First-principles data

Zn<sub>3</sub>TeSe<sub>2</sub> [Imm2]
functional: HSE06
theoretical energy band gap: 2.1 eV

Zn<sub>2</sub>SiO<sub>3</sub>Se [I4/mmm]
functional: r2SCAN+rVV10
theoretical energy band gap: 2.8 eV

Rb3Y2(AsO4)3 [C2]
functional: DD-RSH-CAM with spin-orbit coupling
theoretical energy band gap: 8.4 eV

Pb<sub>3</sub>Mg<sub>2</sub>O<sub>8</sub> [C2/m]
functional: HSEsol
theoretical energy band gap: 1.1 eV

Ni<sub>9</sub>Al<sub>17</sub>O<sub>34</sub> [C2/m]
functional: r2SCAN+U
theoretical energy band gap: 2.2 eV

MnFe<sub>3</sub> [Pm-3m]
functional: r2SCAN
theoretical energy band gap: 0.0 eV

Fe<sub>2</sub>Al<sub>5</sub>Ge<sub>3</sub> [Amm2]
functional: r2SCAN
theoretical energy band gap: 0.0 eV

Al<sub>2</sub>NbO<sub>5</sub> [P2<sub>1</sub>/c]
functional: r2SCAN+rVV10
theoretical energy band gap: 0.4 eV